Within r²SCAN molecular dynamics, the recoil ejection of SiH from the surface of Si(100)-(2×1), with one H on each dimer atom (kick 25° from the outward normal at a random open azimuth to the group SiH as a whole, which has 3 Si-Si bonds to the surface and whose Si lies 1.39 Å below the highest atom, 1.18 nm² cell at 0 K, one trajectory after a recoil of 9.44 eV) is found to have an E_k of SiH normal to the surface (t = 8.13 fs) of 6.62 eV, an E_k of SiH normal to the surface (t = 15.65 fs) of 4.70 eV, an E_k of SiH normal to the surface (t = 26.82 fs) of 2.49 eV, an E_k of SiH normal to the surface (t = 39.85 fs) of 1.37 eV, an E_k of SiH normal to the surface (t = 60.15 fs) of 0.59 eV and an E_k of SiH normal to the surface (t = 88.4 fs) of 0.38 eV.